First-principles data

MgZn2S2Te [Imm2]; r²SCAN+D4; electron band mass 0.20 m₀
Ir4YSr [No. 216], Na replacing Sr, substituted fraction x = 1/4; r²SCAN; substitution energy E_sub 0.7 eV
ZrNaS2 (11-20) surface [No. 166], 3.6 Å thick layer; optB88-vdW; calculated band gap 0.0 eV
orthorhombic Cu2GeSe3 (010) surface, 17.5 Å thick layer; DFT-LDA (remark: doubtful: it includes the strain energy of another functional's geometry); surface energy per unit area 0.4 J/m²
Ni3ZrGe2 [No. 194], Ti replacing Zr, substituted fraction x = 1/6; GGA-PBEsol; substitution energy E_sub 0.9 eV
Mg2Si [P-62m]; rev-vdW-DF2; calculated band gap 0.0 eV [experiment: Mg2Si (antifluorite, Fm-3m): band gap 0.78 eV]
Sb4Se3Te3, sheet; PBE0@PBE (remark: doubtful); IP 5.7 eV
W4NbTa (11-20) surface [No. 164], 4.5 Å thick layer; PBEsol+DMFT; largest long-lived d-shell local moment in the paramagnetic state 0.128 μB; maximum short-time (τ = 0) d-shell moment 1.728 μB; ratio of the quasiparticle effective mass to the band mass 1.024